First-principles data

P63/mmc MoTe2(0001) on I-42d AgAlTe2(101) by r2SCAN+rVV10 with HSE06 band edges => valence-band edge of MoTe2 above that of AgAlTe2 0.22 eV, conduction-band edge of MoTe2 above that of AgAlTe2 -0.54 eV
Ca2In on top of AlN(000-1) by r²SCAN => interface energy E_int 1.25 J/m^2
c-BN(100) on Ga2AsP(001) [zincblende (100)] by r2SCAN+rVV10 with HSE06 band edges => valence-band edge of BN above that of Ga2AsP -0.87 eV, conduction-band edge of BN above that of Ga2AsP 3.16 eV
amorphous Sn0.6Al0.4O1.8 on GaN by r²SCAN (remark: a learned potential made the glass) => dielectric layer mass density 5.011 g/cm³, high-frequency dielectric constant of the insulator 3.485
film of HfN(100) on FeSi(100) by r2SCAN+rVV10 with HSE06 band edges (remark: this method failed a lab check: a barrier's change between two metals on one substrate) => n-type Schottky barrier height 0.79 eV, p-type Schottky barrier height 0.67 eV
antimony sitting on arsenic or phosphorus sites where the In0.5Ga0.5As layer meets the underlying InP(001), 1.43×10¹⁴ cm⁻² by r²SCAN => energy to transfer the dopant from the InP interior to the interface -0.06 eV, energy to transfer the dopant from the In0.5Ga0.5As interior to the interface 0.04 eV, solute energy within In0.5Ga0.5As referenced to that within InP -0.10 eV, band offset shift (In0.5Ga0.5As − InP) 0.01 eV
Li2Te(111) on InSe(0001) [P6_3/mmc] by r2SCAN+rVV10 with HSE06 band edges => valence-band edge of Li2Te above that of InSe 0.84 eV, conduction-band edge of Li2Te above that of InSe 2.64 eV
Si1−xGex (x = 0.15625)/Si1−xSnx (x = 0.125) heterojunction on a (001) Si0.5Ge0.5 substrate by HSE06+SOC => conduction-band edge of Si0.875Sn0.125 above that of Si0.84375Ge0.15625 0.153 eV, valence-band edge of Si0.84375Ge0.15625 above that of Si0.875Sn0.125 -0.158 eV, theoretical band gap Eg of Si0.84375Ge0.15625 0.849 eV, theoretical band gap Eg of Si0.875Sn0.125 0.844 eV
Ru3Be on amorphous HfO2 by r²SCAN (remark: a learned potential made the glass; this method failed a lab check: effective work function on HfO₂) => effective work function 4.237 eV
crystalline Ag3Pt electrode on a-ZrO2, interfacial oxygen 4.5 nm⁻² by r²SCAN (remark: a learned potential made the glass) => metal work function after separation from the dielectric 5.677 eV, W_sep (unrelaxed) 2.404 J/m^2
YSF(0001)/Ba2PbO4(112) interface by r2SCAN+rVV10 => interfacial work of separation 1.85 J/m^2, shortest distance across the interface 2.15 angstrom, interface dipole (ID) 2.72 eV
Pm-3m LaPb3(110) on Pm-3m YPt3(110) by r2SCAN+rVV10 => interfacial work of separation 3.12 J/m^2, shortest distance across the interface 2.70 angstrom, contact potential difference V_CPD -1.58 eV
PtSn on Si(111) by r2SCAN with HSE06 band edges (remark: this method failed its lab check) => n-type Schottky barrier height 0.62 eV, p-type Schottky barrier height 0.50 eV
NbB2(10-11)/RbH(100) interface by r2SCAN+rVV10 => shortest distance across the interface 1.94 angstrom, interface dipole (ID) 3.84 eV
P21/m Nb2Se3(10-1) on F-43m TiNiSn(110) by r2SCAN+rVV10 (remark: this method failed a lab check: work of separation) => interfacial work of separation 1.51 J/m^2
Pa-3 SrN2O6(100) on I4/mmm Ba4Sb2O(001) by r2SCAN+rVV10 with HSE06 band edges => valence-band edge of SrN2O6 above that of Ba4Sb2O -4.70 eV, conduction-band edge of SrN2O6 above that of Ba4Sb2O 0.12 eV